We ran DFT-r2SCAN on MgRuSn [Fdd2] and found that its electron occupation of the 4d subshell per ruthenium atom is 7.8, its occupied Ru 4d band center relative to the Fermi level is -2.13 eV, its electron occupation of the 5s subshell per tin atom is 1.5, its occupied Sn 5s band center relative to the Fermi level is -8.24 eV, its electron occupation of the 5p subshell per tin atom is 3.0 and its occupied Sn 5p band center relative to the Fermi level is -3.74 eV. When Ti5Rh6Cu [Immm] is calculated with DFT-r2SCAN, the wavelength of the reflectance dip is 570 nm and the reflectance at the local minimum of the reflection spectrum is 50 %. We ran DFT-r2SCAN on LiCa2Si3 [Pnnm] and found that its real part of the dielectric constant at a wavelength of 633 nm is 11 and its imaginary part of the dielectric function at 633 nm is 13. We ran DFT-r2SCAN on CsY(NH2)4 [C2/c] and found that its non-SOC r2SCAN band gap is 3.06 eV. When Ag5ZnAl [Cmcm] is calculated with DFT-r2SCAN, the unscreened Drude ħω_p is 6.34 eV, the smallest eigenvalue of the unscreened plasma frequency tensor is 5.94 eV, the lowest bulk plasmon energy is 8.82 eV, the Q_LSP (−ε′/ε″) at 633 nm is 1.0, the percentage of solar radiation absorbed by an opaque slab is 24 % and the VLT (10 nm film) is 28 %. We ran DFT-r2SCAN on HfAu2 [I4/mmm] and found that its ρλ product along the least favorable axis is 31.8 ×10⁻¹⁶ Ω m² and its current spin polarization is -17 %. We ran DFT-r2SCAN on TaPt9Zn2 [P4/mmm] and found that its optical absorption per unit volume of a small spherical particle in water between 400 and 700 nm is 9.0 μm²/μm³ and its optical absorption per unit volume of a small spherical particle in water between 700 and 1350 nm is 3.5 μm²/μm³. When Ra2TeSe2 [I4/mmm] is calculated with r²SCAN+rVV10, the distance between the nearest tellurium and selenium atoms is 2.86 Å and the distance between the nearest radium and selenium atoms is 3.33 Å. When orthorhombic ErMnO3 is calculated with r²SCAN+U shifted to the HSE06 gap, the real part of the refractive index for E ∥ a at 589 nm is 2.37, the RI at 589 nm (along b) is 2.25 and the index of refraction along c at a wavelength of 589 nm is 2.48. We ran DFT-r2SCAN on Ag4TiS5 [I4] and found that its average partial charge on silver by Bader partitioning is 0.54 e, its average partial charge on titanium by Bader partitioning is 1.83 e and its average partial charge on sulfur by Bader partitioning is -0.80 e. We ran DFT-r2SCAN on GdScO3 [R-3c] and found that its mean Bader atomic volume of gadolinium is 15.2 Å3, its mean Bader atomic volume of scandium is 7.9 Å3 and its mean Bader atomic volume of oxygen is 13.3 Å3. When RuAl3 [Cmcm] is calculated with DFT-r2SCAN, the optical absorption per unit volume of a small spherical particle in water between 400 and 700 nm is 11 μm²/μm³ and the optical absorption per unit volume of a small spherical particle in water between 700 and 1350 nm is 4.5 μm²/μm³.